First-principles data

Formula, Symmetry, Theory, Result
Nb2WRe, Fm-3m, "r²SCAN, from the Fermi surface", mean plasma frequency 7.22 eV
tetragonal Sr2La3B24H4, "I4/mmm, no. 139", r2SCAN, contrast of the reflectance between polarisations at 633 nm 5 points; mean ε2 of the transitions between bands from 800 to 2500 nm 10.5; mean absorption of a small sphere in water from 700 to 1350 nm 24.1 μm² per μm³; mean absorption of a small sphere in water from 400 to 700 nm 7.1 μm² per μm³
spinel ZnIn2O4, Fd-3m, HSE06, net moment 0.0 μB/atom
trirutile-type LiNbMoO6, -, r²SCANh, energy of formation -2.5 eV/atom